First-principles data

formula  space group  functional  calculated band gap [eV]  experimental value
ZnI2Cl  C2, no. 5  r2SCANh  2.77  -
wurtzite zinc monosulfide  P63mc, no. 186  DD-RSH-CAM with spin-orbit coupling  4.12  band gap 3.91 eV (2H, 2 K, gap at Gamma)
Sc5Zr2AlC6O2  I4/mmm, no. 139  DFT (r2SCAN)  0.00  -
ordered BaHf0.375Zr0.625O3  R-3m, no. 166  hybrid DFT (HSE06)  4.85  -